Within r2SCAN, Ba3Ni17Ga10 in P-3m1 is found to have a bulk modulus B0 of 104 GPa.

Within r2SCAN, Zr3Be2PbSi2Bi in P3m1 is found to have a magnetization M of 0.00 Bohr magnetons per atom.

MgPdHg2 in I4/mmm was studied in r2SCAN, where its magnetization M equals 0.00 Bohr magnetons per atom.

NaTi₂W₇Si₁₈N₃₆ in P6̄m2 was studied in r2SCAN, where its density ρ equals 5.41 g/cm3, its decomposition energy ΔEd (compound minus competing phases) equals 55 meV atom⁻¹, its cohesive energy per atom equals 6.17 eV atom⁻¹ and its density of states at the Fermi energy equals 0.13 per eV per atom.

Within r2SCAN, YHf₅Zr₁₀O₂₉F in P1 is found to have a shear modulus of 84 GPa and a modulus of elasticity of 213 GPa.

A nitrogen-for-oxygen substitution in Tl₂Ta₄O₁₁ in R3̄c was studied in the study of a defect in HSE06 (with r²SCAN's lattice and size correction), where its HSE06 donor ionization energy equals 2.36 eV, its acceptor transition level of the defect above the valence band maximum (HSE06) equals 0.83 eV and its HSE06 trap depth of the deepest defect level, relative to the nearest band edge equals 0.83 eV.

Interstitial O in Ti4GaGe in P-6 was studied in r2SCAN, where its binding energy of a single interstitial O atom equals 4.56 eV, its effective volume of one added oxygen atom equals 4.8 Å^3 and its total magnetic moment of the cell with one extra O atom relative to the pristine cell equals 0.03 Bohr magnetons.

A lithium-for-beryllium substitution in Be₃TeSe₂ in Imm2 was studied in the study of a defect (r²SCAN+rVV10, against HSE06's band edges, with one trapped carrier's self-interaction removed), where its ΔHf of the defect at EF = E_VBM + Eg/2 in its most favorable growth limit equals 0.17 eV.

CaNi2Rh3 in P6/mmm was studied in r2SCAN, where its mean atomic volume equals 15.5 Å3/atom.

AlNp6O12 in R-3 was studied in r2SCAN, where its magnetization M equals 1.11 Bohr magnetons per atom.

NaAg₃Ge₂O₆ in P6₃22 was studied in r2SCAN, where its density ρ equals 6.72 g/cm3, its decomposition energy ΔEd (compound minus competing phases) equals -25 meV atom⁻¹ and its cohesive energy per atom equals 4.14 eV atom⁻¹.

Within r²SCAN+rVV10, Pt₅Te₈ in P3̄m1 is found to have a bulk modulus B0 of 62 GPa.

Within r2SCAN, CaCoSi₂ (111) in P2₁/m (no spin) is found to have a specific surface energy of 1.30 J m-2.

Within r2SCAN, chalcopyrite CdSiSb₂ is found to have an ε∞ (r2SCAN) of 14.73.

Within r²SCANh, Ag₂₄OS₇Br₈ in P1̄ is found to have a calculated band gap of 1.26 eV.

Within r²SCAN+D4, Cd₂SF₂ in Cc is found to have a density ρ of 5.47 g/cm3 and a decomposition energy ΔEd (compound minus competing phases) of 111 meV atom⁻¹.

Within r²SCAN+rVV10, Cs₄In₃AlTe₈ in Cc is found to have a magnetization M of 0.00 Bohr magnetons per atom.

Within r²SCAN+rVV10, Na₂H₃IO₆ in R3 is found to have a formation enthalpy of -1.12 eV atom⁻¹.

W₂Se₃S (112̄0) in R3m was studied in r2SCAN, where its specific surface energy equals 1.18 J m-2.

Within r2SCAN, Sc₂HfTiIr₄ in I4/mmm is found to have a mean atomic volume of 16.4 Å3/atom.

Within HSE06, Sr16CuHf15O45F3 in P1 is found to have a calculated Eg^SOC of 3.30 eV.

RhPtSb₂ in P3̄m1 was studied in r2SCAN, where its magnetization M equals 0.00 Bohr magnetons per atom.

MgAlSbTe in Pmn2₁ was studied in HSEsol, where its mean atomic volume equals 30.8 Å3/atom.

A neutral vacant nitrogen site in CaB₃N in P2₁/c was studied in r2SCAN, where its change in total cell magnetization due to one vacancy equals 0.00 Bohr magnetons.

Ba₂La₂Bi₃ (211) in I2₁3 was studied in PET-MAD, on structures that it relaxed and DFT didn't (remark: on the second side of (211), next to Ba and La), where its ΔE‡(N₂* dissociation, MLIP//MLIP) equals 1.37 eV and its N₂ dissociation final-state energy EFS (adjacent fragments, ML potential energies and geometries) equals -2.01 eV.

Zn15PdTe15 in Pmn21 was studied in r²SCANh, where its formation enthalpy equals -0.58 eV atom⁻¹.

(NO₂)₇Pd(NO)(PF₆)₈ in Pm was studied in HSE06+D3, where its formation enthalpy equals -1.87 eV atom⁻¹.

Within r2SCAN, Ni₆Zn₂C in P4/mmm is found to have a shear modulus of 88 GPa and a modulus of elasticity of 230 GPa.

cubic Laves phase LaAl₂ was studied in r2SCAN, where its magnetization M equals 0.00 Bohr magnetons per atom.

Within r²SCAN+rVV10, CsHfZrTi4GaSi9Te2 in Pm is found to have a density ρ of 5.71 g/cm3, a decomposition energy ΔEd (compound minus competing phases) of 53 meV atom⁻¹, a cohesive energy per atom of 5.14 eV atom⁻¹ and a density of states at the Fermi energy of 0.20 per eV per atom.

FeNi₂Te in Amm2 was studied in r2SCAN (remark: the magnetic order is undecided), where its magnetization M equals 0.91 Bohr magnetons per atom.

CaIr₂Ge₂ in I4/mmm was studied in r2SCAN, where its density ρ equals 10.56 g/cm3, its decomposition energy ΔEd (compound minus competing phases) equals -99 meV atom⁻¹, its cohesive energy per atom equals 5.55 eV atom⁻¹ and its density of states at the Fermi energy equals 0.25 per eV per atom.